Computed values

At the PBE level, IrRh [Pmmm, No. 47] (uniaxially strained by -1% along [001]) shows a volume of 14.2 Å³ per atom. According to MACE-MPA-0 (machine-learned potential), ordered Ga<sub>0.5</sub>Al<sub>0.5</sub>As<sub>0.5</sub>Sb<sub>0.5</sub> [R3m, No. 160] has a shear modulus (Hill average) of 27.96 GPa, a Young's modulus (Hill average) of 72.01 GPa, an elastic constant C11 of 101.1 GPa, an elastic constant C12 of 38.54 GPa, an elastic constant C13 of 30.03 GPa and an elastic constant C33 of 109.2 GPa.